r2SCAN meta-GGA predicts that Li₃CuBr₆ (space group R3, No. 146) (remark: doubtful: the gap is so narrow that the bands may be inverted) has a directional harmonic mean hole mass ⟨1/m_h*⟩⁻¹ of 0.862 m_e.
r2SCAN+D3(BJ) gives C₂I₄O₂Pt₂ (space group C2/c, No. 15) (+0.8% (010) biaxial strain) an atomic volume of 29 Å³ per atom.
vdW-DF3-opt2 gives CaAu₄P₂ (space group R3̄m, No. 166) a formation energy per atom of -0.3 eV/atom.
HSE06 hybrid DFT gives SnReTe4 (space group C2/m) a net magnetization of 0.3 μB per atom.
HSE06+D3 predicts that C6H7N3OS (space group P21/c) (at 3 GPa) has a cell parameter a of 10.57 Å, a cell length b of 5.286 Å, a lattice constant c of 11.66 Å, a crystallographic density D_x of 1.735 g/cm³, an average nearest-neighbor distance ⟨d_NN⟩ of 1.143 Å and a shortest O–X distance (X in the first shell) of 1.252 Å.
r2SCAN+D3(BJ) gives SnS₂ (space group R3̄m, No. 166) a crystallographic density D_x of 4.368 g/cm³, an average nearest-neighbor distance ⟨d_NN⟩ of 2.568 Å, a cell parameter a of 3.659 Å, a lattice constant c of 17.99 Å and a mean distance d_avg of the 3 nearest atoms from the S site of 2.568 Å. Experimentally, SnS2 (berndtite, P-3m1) has a density of 4.5 g/cm³ (synthetic).
MACE-MPA-0 (machine-learned potential) gives PdAgSn (space group P4/nmm, No. 129) a lowest zone-center optical phonon frequency (negative if imaginary) of 46.94 cm^-1.
SevenNet-0 (machine-learned potential) predicts that BeHg₃Te₄ (space group I4̄2m, No. 121) has a second-order elastic constant C44 of 14.12 GPa, a Poisson's ratio from the Hill-averaged bulk and shear moduli of 0.365, a polycrystalline longitudinal elastic wave velocity v_l of 2.613 km/s, an isotropic aggregate V_S of 1.204 km/s and a Debye temperature from elastic constants of 126.5 K.